DFT results

## a free-standing (010) film of 6 cation layers cut from antipolar orthorhombic (Pbca) HfO2, indexed on a 10.0 × 5.2 × 5.0 Å cell, at -3% biaxial strain, bare
r2SCAN+rVV10 results
remark: this method missed its lab check
interlayer relaxation between cation layers 1 and 2 relative to the bulk (numbered from the surface, averaged over both faces): 1.8 %
interlayer relaxation between cation layers 2 and 3 relative to the bulk (numbered from the surface, averaged over both faces): 0.5 %